DFT results

formula  space group  functional  result  experiment
orthorhombic Cs3YBi2  No. 72  r²SCAN  density 4.68 g/cm³; energy above competing phases -27 meV/atom; cohesive energy 2.52 eV/atom  -
monoclinic Ti6Sn7O26  No. 14  r²SCAN  density 5.82 g/cm³; energy above competing phases 14 meV/atom; cohesive energy 5.73 eV/atom  -
orthorhombic YAl  No. 63  r²SCAN  density 3.88 g/cm³; energy above competing phases 13 meV/atom; cohesive energy 4.32 eV/atom; states at Fermi level 0.63 per eV per atom  density = 3.921 g/cm³ (X-ray density)
HfZr5N8  R-3m  r²SCAN  density 6.53 g/cm³; energy above competing phases 38 meV/atom; cohesive energy 7.00 eV/atom  -